Computed values

| Crystal | Space group | Case | Theory | Remark | N–O stretching force constant for the nearest O among the neighbors of N and of its initial site [eV/Å²] | N–In stretching force constant for the nearest In among the neighbors of N and of its initial site [eV/Å²] | N–In stretching force constant for the 2nd nearest In atom among the neighbors of N and of its initial site [eV/Å²] | N–In stretching force constant for the 3rd nearest In among the neighbors of N and of its initial site [eV/Å²] | Radial force constant for the 4th shortest N–In contact (counting In atoms neighbouring N or its unrelaxed site) [eV/Å²] |
|---|---|---|---|---|---|---|---|---|---|
| bixbyite In2O3 | Ia-3 | N on O's site, charge +3, 2 unpaired electrons, N relaxed off the site | r2SCAN meta-GGA | rough, as an atom is too loosely held to be harmonic | 50.5 | 3.8 | 0.6 | 0.5 | 0.1 |